m-zirconium(IV) oxide, pair made of a Ta-for-Zr substitution and a Cl-for-O substitution (TaZr–ClO), charge 0, spin 1, on the O site with 3 Zr at a mean 2.09 Å, about C1 symmetry, nucleus: O with 3 Zr at 2.14 to 2.29 Å and 1 Ta at 2.22 Å, 2.22 Å from the atom with the most spin | HSE06 | ¹⁷O principal hyperfine coupling constant (smallest in magnitude): 1.05 MHz | ¹⁷O HFC principal value Aii (second largest in magnitude): -2.77 MHz | largest-magnitude principal value of the ¹⁷O hyperfine tensor: 4.94 MHz | core-polarization contribution to the ¹⁷O isotropic hyperfine coupling constant: 1.16 MHz
In-Zn-O in the amorphous phase (In:Zn at. ratio 1:1), O atom (bonded to 3 In and 1 Zn; to 2 In and 1 Zn without the defect; 3.54 Å from the defect) at an O vacancy holding one H (charge -1; as H on metal; the missing O was bonded to 1 In and 3 Zn; nearest metals Zn at 2.2 Å, Zn at 2.2 Å, Zn at 2.2 Å, In at 2.3 Å and Zn at 2.7 Å) | r2SCAN (remark: such values missed their lab check; a learned potential made the glass; it may ionize in a larger cell; metals trap two of the electrons, and in HSE06 such forms are almost never as stable as charge +1) | ¹⁷O quadrupolar coupling constant C_Q: 2.63 MHz | quadrupole asymmetry parameter η: 0.20